- In$_3$Ga$_3$S$_8$ (space group Imm2), neutral indium vacancy (VIn) (6-fold site), 28-atom host supercell: r2SCAN meta-GGA mean outward shift of the defect site's first shell of neighbours -0.060 Å, largest shift of a host atom 0.813 Å
- TaNb$_7$N$_5$ (space group Amm2), neutral niobium vacancy (VNb) (site 3 of 4), 26-atom host supercell: r2SCAN meta-GGA mean outward shift of the defect site's first shell of neighbours 0.012 Å, largest shift of a host atom 0.089 Å
- LiCNS (space group Pnma), neutral carbon-on-sulfur antisite defect (CS), 32-atom host supercell: r2SCAN meta-GGA mean outward shift of the defect site's first shell of neighbours -0.008 Å, largest shift of a host atom 0.358 Å
- CdSe (space group R3m), neutral selenium vacancy (VSe) (site 1 of 3), 24-atom host supercell: r2SCAN meta-GGA mean outward shift of the defect site's first shell of neighbours -0.251 Å, largest shift of a host atom 0.810 Å